DFT results

compound; system; theory; remark; desorption energy of the etch product [eV]
F-terminated α-Al2O3(0001) (10.2 F/nm²); reaction Al(CH3CN)2* + 3 F* → Al vacancy + AlF3(CH3CN)2(g) at a top Al atom (originally bonded to 3 F and 3 O), rebuilt surface structure, A_cell = 1.37 nm²; r2SCAN+rVV10; "not checked against measurements; a state may be metastable; the surface has many rebuilt forms, and lower ones may exist"; 5.90
α-AlF3 (11-20) surface; reaction Al(NMe2)3* → Al vacancy + Al(NMe2)3(g) at a top Al atom (originally bonded to 5 F), simulation cell with a 1.39 nm² cross-section parallel to the surface; rev-vdW-DF2//r2SCAN+rVV10; "not checked against measurements; a state may be metastable"; 2.84
β-ZrF4(100) with one added ZrF4 unit; reaction Zr(CF3COO)* + 3 F* → ZrF3(CF3COO)(g) at the added Zr atom (originally bonded to 6 F), 1.54 nm² cell; RPBE//r2SCAN+rVV10; not checked against measurements; 0.05
amorphous GaF3; reaction Ga(C2H5)3* → Ga vacancy + Ga(C2H5)3(g) at a top Ga atom (originally bonded to 5 F), 1.39 nm² cell; ωB97M-V//r2SCAN+rVV10; "not checked against measurements; a state may be metastable; one site of one small amorphous model"; 2.18
α-PdCl2 (110) surface; reaction Pd(OCH3)2* → Pd vacancy + Pd(OCH3)2(g) at a top Pd atom (originally bonded to 4 Cl), simulation cell with a 1.55 nm² cross-section parallel to the surface; rev-vdW-DF2//r2SCAN+rVV10; not checked against measurements; 4.47
HfF4 (-111); reaction HfH4* → Hf vacancy + HfH4(g) at a top Hf atom (originally bonded to 6 F), simulation cell with a 1.78 nm² cross-section parallel to the surface; rev-vdW-DF2//r2SCAN+rVV10; not checked against measurements; 3.67